rev-vdW-DF2 run on the reaction Ru(PhEt)* + O* → Ru(cyclo[C(CHCH3)CHCHCHCHCH])* + OH* on Ru(10-11), PhEt: ethylbenzene (remark: this method puts whole depositions too far uphill) finished: reaction energy at infinite separation of the adsorbed species = -0.25 eV